PBEsol on HSE06 geometries run on wurtzite aluminum nitride, complex formed by Be at the Al position and S at the N position, charge +1, spin 1/2, about Cs symmetry, nucleus: Al with 4 N at 1.87 to 1.90 Å, 1.9 Å from the atom with the most spin, mean of 2 alike finished: ²⁷Al nuclear quadrupole coupling constant (NQCC) = 4.52 MHz, N↑ − N↓ in the atom's Voronoi cell = 0.001 electrons